Calculated properties

When Cu1 Mg1 O4 V1 in Cmcm is calculated with r2SCAN+D3(BJ)-ATM, the average high-frequency dielectric constant is 5.453 and the directionally averaged long-wavelength refractive index is 2.335.
We ran r2SCAN meta-GGA on CaAlGa3O7 in P1 and found that its average high-frequency dielectric constant is 3.018 and its directionally averaged long-wavelength refractive index is 1.737.
We ran r2SCAN+D4 on Cs2 F6 Li1 Rb3 in C2 and found that its average high-frequency dielectric constant is 2.105 and its directionally averaged long-wavelength refractive index is 1.451.
Experiment gives unstrained CuAl0.5Ga0.5Se2 (alloy, I-42d) an electronic permittivity of 5.44 (single crystal, along c, from reflectivity at 3000-4000 cm-1, infrared reflectivity). When Al1 Cu2 Ga1 Se4 in I-4 (constrained to the Cu2GaAlS4 lattice) is calculated with DFT (PBEsol), the average high-frequency dielectric constant is 8.940 and the directionally averaged long-wavelength refractive index is 2.990.
We ran GAM on Lu1 O3 Sb1 in R3m and found that its average high-frequency dielectric constant is 3.904, its directionally averaged long-wavelength refractive index is 1.976 and its n_e − n_o is -0.070.
In experiments on Sb2O3 (Pccn), the refractive index is 2.35 (orthorhombic, at 589 nm). When valentinite (diantimony trioxide) is calculated with r2SCAN meta-GGA, the average high-frequency dielectric constant is 4.777 and the directionally averaged long-wavelength refractive index is 2.186.
When Bi1 Sb1 Se6 Y2 in Pm is calculated with DFT (PBEsol) (remark: doubtful), the average high-frequency dielectric constant is 13.79 and the directionally averaged long-wavelength refractive index is 3.713.
We ran r2SCAN meta-GGA on Ba1 Ca1 Se4 Sr2 in P2/m and found that its average high-frequency dielectric constant is 4.832 and its directionally averaged long-wavelength refractive index is 2.198.
We ran AK13 on C4 Ca1 Cd1 N4 S4 in C2 and found that its average high-frequency dielectric constant is 2.740 and its directionally averaged long-wavelength refractive index is 1.655.
We ran r2SCAN meta-GGA on Ca4 Mg4 S1 Se1 Te6 in Pm and found that its average high-frequency dielectric constant is 4.669 and its directionally averaged long-wavelength refractive index is 2.161.
When K1 Na2 O8 V1 in I-42m is calculated with r2SCAN meta-GGA, the average high-frequency dielectric constant is 2.920 and the directionally averaged long-wavelength refractive index is 1.709.
When Cd3 Mg2 O6 Zn1 in P1 is calculated with DFT (PBEsol) (remark: doubtful), the average high-frequency dielectric constant is 5.250 and the directionally averaged long-wavelength refractive index is 2.291.
When Cd3 Mg2 Se1 Te4 in I-4m2 (at 1 GPa) is calculated with DFT (PBEsol) (remark: doubtful), the average high-frequency dielectric constant is 7.297 and the directionally averaged long-wavelength refractive index is 2.701.
We ran r2SCAN+D3(BJ) on Cd1 Cs2 O4 Zr1 in I-4 and found that its average high-frequency dielectric constant is 3.314, its directionally averaged long-wavelength refractive index is 1.821 and its n_e − n_o is -0.048.
We ran AK13 on Ca4 Po3 Te1 in Pm-3m ((001) plane strained biaxially by +1.2%) and found that its average high-frequency dielectric constant is 5.942 and its directionally averaged long-wavelength refractive index is 2.438.
When Ca6 S3 Se1 Te2 in C2 (constrained to the Sr6Te2S3Se lattice) is calculated with r2SCAN+D4, the average high-frequency dielectric constant is 4.859 and the directionally averaged long-wavelength refractive index is 2.204.
When CsRb3TeHI in Imm2 is calculated with r2SCAN+D4, the average high-frequency dielectric constant is 3.188 and the directionally averaged long-wavelength refractive index is 1.786.
When MgCdZn2TeS3 in Cm is calculated with r2SCAN meta-GGA, the average high-frequency dielectric constant is 5.561 and the directionally averaged long-wavelength refractive index is 2.358.
When Al8 As5 P1 Sb2 in R3m is calculated with DFT (PBEsol) (remark: doubtful), the average high-frequency dielectric constant is 10.11, the isotropic average of the lattice thermal conductivity tensor at 300 K is 24.10 W m-1 K-1, the κ_ph(300 K) perpendicular to the c axis is 29.18 W m-1 K-1, the κ_L,c(300 K) is 13.92 W m-1 K-1, the mean κ_lat of the monoisotopic crystal at T = 300 K is 24.27 W m-1 K-1 and the directionally averaged long-wavelength refractive index is 3.179.
We ran r2SCAN+D3(BJ)-ATM on Mg2SnGeO6 in C2/m and found that its average high-frequency dielectric constant is 3.734 and its directionally averaged long-wavelength refractive index is 1.932.
We ran r2SCAN+D3(BJ) on Ca1 O2 Zn1 in P3121 and found that its average high-frequency dielectric constant is 3.630, its directionally averaged long-wavelength refractive index is 1.905 and its n_e − n_o is 0.005.
We ran DFT-LDA on Ca3 Cd1 O4 in Pmmm ((001) plane strained biaxially by -1.5%) and found that its average high-frequency dielectric constant is 4.366 and its directionally averaged long-wavelength refractive index is 2.090.
We ran DFT (PBEsol) on Pb3 Se5 Te1 Zn3 in P3m1 (remark: doubtful) and found that its average high-frequency dielectric constant is 9.221 and its directionally averaged long-wavelength refractive index is 3.037.
We ran DFT (PBEsol) on Ge1 Mg4 Se5 in I4/m and found that its average high-frequency dielectric constant is 11.03 and its directionally averaged long-wavelength refractive index is 3.321.